Q: What does r²SCAN ΔSCF give for the As–Al complex (AsC–AlC) in carbon (C) in Fd-3m, no. 227 (charge +2, atom: Al with 9 C at 1.79 to 2.18 Å and 1 As at 2.23 Å, part of the defect) (remark: such values missed their lab check, which had only other elements; one k-point can split like atoms by about 0.3 eV)?
A: The initial-state Al 2p binding-energy shift with respect to the Al_C defect with charge -1 is 6.26 eV.